Computed values

Q: What does r2SCAN meta-GGA give for Re2N (space group P6_3/mmc)?
A: The ħω_p (intraband, unscreened) is 5.42 eV, the minimum principal-axis bare plasma energy ħω_p,min is 4.82 eV, the ħω of the lowest plasmon is 14.89 eV, the solar absorptance at zero transmittance is 45 %, the visible light transmittance of a 10 nm film is 18 % and the hyperbolic bandwidth is 0.00 eV.